{"compound": "perovskite YScO3", "method": "r²SCAN", "static dielectric constant": 26.2, "experiment": "YScO3 (amorphous): static permittivity 17 (film)"}